Simulation summary

With PET-MAD-S 1.6 (machine-learned potential), we obtain for Zr3N2 in R-3m (+2.4% uniaxial strain along [1-100]) a lowest q = 0 optical phonon frequency ν_opt (minus sign if imaginary) of 112.7 1/cm.
With PBEsol, we obtain for cubic TiMo3CN3 in Pm-3m a lowest q = 0 optical phonon frequency ν_opt (minus sign if imaginary) of -244.0 1/cm.
Calculations on Zn2Hg2SeS3 in P1 (on the lattice of Zn2Cd2SeS3) with PBEsol yield a lowest q = 0 optical phonon frequency ν_opt (minus sign if imaginary) of 26.46 1/cm.
Calculations on tetragonal ordered AuIn0.5Al1.5 in P-4m2 with HSE06 yield a lowest q = 0 optical phonon frequency ν_opt (minus sign if imaginary) of 70.39 1/cm.
Calculations on RuSF in P3m1 with r²SCAN+rVV10 yield a lowest q = 0 optical phonon frequency ν_opt (minus sign if imaginary) of 216.1 1/cm.
With PET-OMat-S (machine-learned potential), we obtain for RbAu3Si in R3m (+0.5% biaxial strain in the (11-20) plane) a lowest q = 0 optical phonon frequency ν_opt (minus sign if imaginary) of 31.12 1/cm.
With MACE-MPA-0 (machine-learned potential), we obtain for rhombohedral Li2CdSnBr6 in R3 (+0.75% (10-10) biaxial strain) a lowest q = 0 optical phonon frequency ν_opt (minus sign if imaginary) of 41.10 1/cm.
With r2SCAN, we obtain for trigonal AlInWO6 in P312 (+2% (10-10) biaxial strain) a lowest q = 0 optical phonon frequency ν_opt (minus sign if imaginary) of 115.2 1/cm, an average high-frequency dielectric constant of 5.309 and a direction-averaged n(0) of 2.304.
Calculations on trigonal K3NaMoWO8 in P3m1 (+1% axial strain in the [11-20] direction) with PBEsol (remark: doubtful: the cells may differ in a second way, such as a distortion that only some of them made, so their differences needn't come from the stated change) yield a lowest q = 0 optical phonon frequency ν_opt (minus sign if imaginary) of -26.90 1/cm.
Calculations on Nb3Se2 in R-3m with HSE06 yield a lowest q = 0 optical phonon frequency ν_opt (minus sign if imaginary) of -101.1 1/cm.
With rVV10, we obtain for tetragonal Ta3S2 in I4/mmm a lowest q = 0 optical phonon frequency ν_opt (minus sign if imaginary) of 60.75 1/cm.
With GFN1-xTB (tight binding), we obtain for orthorhombic GeSiC in Imm2 (-1.5% axial strain in the [100] direction) a lowest q = 0 optical phonon frequency ν_opt (minus sign if imaginary) of 91.70 1/cm.